{"formula": "single-silanol-terminated (101) surface of α-cristobalite SiO₂ with a hydroxyl density of 4.9 nm⁻²", "case": "etch step (*O)2SiF2 + HCOOH(g) → (*O)SiF2(OCHO) + *OH (HCOOH breaking the Si-O back bond; once the site has reacted with 1 HF), in-plane cell area of 1.63 nm²", "xc": "rev-vdW-DF2//r²SCAN+rVV10", "remark": "r2SCAN+rVV10 missed its lab check on barriers; a higher saddle may lie on the way", "ΔE‡ relative to the adsorbed reactants [eV]": 0.77, "transition-state energy relative to the separated reactants [eV]": 0.15, "backward barrier [eV]": 0.06, "effective barrier (largest energy rise from an earlier to a later state along the pathway) [eV]": 0.77}
{"formula": "Si(111), with one CH3 on each top Si atom", "case": "etch step (*Si)3Si(CH3) + HF(g) → (*Si)3SiF + CH4(g) (HF replacing CH3), 1.15 nm² cell", "xc": "r²SCAN+rVV10", "remark": "this method missed its lab check on barriers", "ΔE‡ relative to the adsorbed reactants [eV]": 1.95, "transition-state energy relative to the separated reactants [eV]": 1.79, "energy barrier for the back reaction from the adsorbed product complex [eV]": 3.33}
{"formula": "amorphous Si₃N₄ with F and NH surface densities of 4.3 and 4.3 nm⁻², respectively", "case": "reaction N-H* + Ru(tmm)(CO)3 → N-Ru(CO)3(tmm·H)* (Ru(tmm)(CO)3 = tricarbonyl(trimethylenemethane)ruthenium), supercell area of 1.16 nm²", "xc": "HSE06-D3(BJ)//r²SCAN+rVV10", "remark": "r2SCAN+rVV10 missed its lab check on barriers; its edge-sharing tetrahedra may be unusually reactive; one patch of a glass that a learned potential made; the saddle may be that of another motion; the slab has a lower form", "transition-state energy relative to the adsorbed state [eV]": 1.52, "transition-state energy relative to the separated reactants [eV]": 0.75}
{"formula": "(001)-(2×1) surface of Si, clean away from the reaction site", "case": "reaction Cl* + H* → HCl(g) (recombinative desorption) at facing atoms of two dimer rows (Ge-Cl and Ge-H), surface supercell of 2.36 nm²", "xc": "HSE06-D3(BJ)//r²SCAN+rVV10", "remark": "r2SCAN+rVV10 missed its lab check on barriers; a state with two lone dangling bonds may have a lower, spin-polarized form", "activation energy Ea [eV]": 1.47, "reverse barrier height with respect to the products in their adsorbed state [eV]": 0.19, "overall energy barrier including desorption (largest rise from any state to a later one) [eV]": 1.70}